Calculated properties

Y3Mg3RhCuAg (P-6); DFT (r2SCAN); elastic constant C11 87.4 GPa; elastic constant C12 44.2 GPa; elastic constant C13 60.7 GPa; elastic constant C33 85.6 GPa; elastic constant C44 29.0 GPa
SrAg2GaAl (Imm2, orthorhombic); DFT (r2SCAN); elastic constant C11 103 GPa; elastic constant C12 23.9 GPa; elastic constant C13 58.0 GPa; elastic constant C22 104 GPa; elastic constant C23 52.9 GPa; elastic constant C33 86.4 GPa
Pd5AlTe (P4/mmm, tetragonal); DFT (r2SCAN); elastic constant C11 182 GPa; elastic constant C12 106 GPa; elastic constant C13 131 GPa; elastic constant C33 183 GPa; elastic constant C44 65.5 GPa; elastic constant C66 51.1 GPa
Sr2Pd4CuGe3 (P-4m2, tetragonal); DFT (r2SCAN); elastic constant C11 134 GPa; elastic constant C12 58.9 GPa; elastic constant C13 88.4 GPa; elastic constant C33 124 GPa; elastic constant C44 35.6 GPa; elastic constant C66 16.2 GPa
La3Rh2Al4 (C2/m, monoclinic); DFT (r2SCAN); elastic constant C46 10.9 GPa
CuZn3InS5 (P1, triclinic); DFT (r2SCAN); elastic constant C24 -0.2 GPa; elastic constant C25 0.0 GPa; elastic constant C26 0.2 GPa; elastic constant C34 -0.1 GPa; elastic constant C35 0.1 GPa; elastic constant C36 -0.1 GPa
SrCdP4O12 (P21/c, monoclinic); DFT (r2SCAN); elastic constant C44 29.7 GPa; elastic constant C55 25.1 GPa; elastic constant C66 33.4 GPa; elastic constant C15 -2.7 GPa; elastic constant C25 5.2 GPa; elastic constant C35 0.8 GPa
Nb5B2P (I4/mcm, tetragonal); DFT (r2SCAN); elastic constant C11 478 GPa; elastic constant C12 116 GPa; elastic constant C13 135 GPa; elastic constant C33 428 GPa; elastic constant C44 179 GPa; elastic constant C66 149 GPa